First-principles data

With PET-MAD (a learned potential), we obtain for oxygen adsorbed on a single atomic layer of rhenium over iridium on palladium (111) subjected to -4.9% strain an O adsorption energy at 1/4 ML coverage of -3.74 eV, an E_ads(O) from 1/4 to 1/2 ML of -3.82 eV, an adsorption energy E_ads of the O added between 1/2 and 1 ML of -3.48 eV and a ν(O–surface) at 1/4 ML coverage of 555 cm^-1. With the mean of r²SCAN and BEEF-vdW, we obtain for atomic oxygen on the Pt–Pt–Pd(111) surface an O adsorption energy at 1/4 ML coverage of -1.06 eV and a ΔE_swap of the top two layers with O adsorbed of 0.00 eV/atom.